DFT results

| Compound | System | Functional | z(18.39 fs) − z(0) for GeBr [Å] | z(35.99 fs) − z(0) for GeBr [Å] | z(57.99 fs) − z(0) for GeBr [Å] | z(82.19 fs) − z(0) for GeBr [Å] | z(108.59 fs) − z(0) for GeBr [Å] | z(141.59 fs) − z(0) for GeBr [Å] |
|---|---|---|---|---|---|---|---|---|
| p(2×2)-reconstructed Ge(100) slab (initially adsorbate-free, tilted dimers) with HBr added at an areal density of 0.8 nm⁻² | recoil ejection of GeBr from the surface, kick along the outward normal to the group GeBr as a whole, which has 3 Ge-Ge bonds to the surface and whose Ge lies 2.23 Å below the highest atom, 1.28 nm² cell at 0 K, one trajectory after a recoil of 7.327 eV | r2SCAN molecular dynamics | 0.550 | 1.02 | 1.54 | 2.04 | 2.51 | 3.01 |